Computed values

| Crystal | System | Method | Remark | d_min(N_ads-Ti_surf) [Å] |
|---|---|---|---|---|
| atomic N adsorbed on bare TiN(111), ending in Ti | coverage 1.08 per nm² | r2SCAN+rVV10 | the slab's magnetism is unchecked; the slab's magnetism is probably much exaggerated | 1.92 |
| NH3/C54-TiSi2(001) adsorption system with a bare substrate | coverage 0.64 per nm², intact | rev-vdW-DF2 | the thin slab distorts; the surface is metastable, as it has a lower form | 2.25 |